Computed values

When Ac₅Pb₃Ge (actinium lead germanide) (space group #193) is calculated with r²SCAN, the energy of formation is -0.76 eV per atom. We ran G0W0@r2SCAN on HgBS (space group #164) and found that its lifetime of electrons at 2 eV by G0W0 is 30.9 fs, its inelastic mean free path of electrons at 2 eV by G0W0 is 21.5 nm, its inelastic mean free path of electrons at 5 eV by G0W0 is 3.7 nm, its lifetime of holes at 2 eV by G0W0 is 14.8 fs and its inelastic mean free path of holes at 2 eV by G0W0 is 13.9 nm.